Simulation summary

| Crystal | Space group | Functional | Elastic constant C44 [GPa] | Poisson's ratio (Hill average) | Longitudinal speed of sound in a polycrystal [km/s] | Transverse speed of sound in a polycrystal [km/s] | Elastic Debye temperature [K] |
|---|---|---|---|---|---|---|---|
| BeCd<sub>3</sub>S<sub>2</sub>Te<sub>2</sub> | R3m, #160 | SevenNet-l3i5 (machine-learned potential) | 12.55 | 0.352 | 3.623 | 1.732 | 191.6 |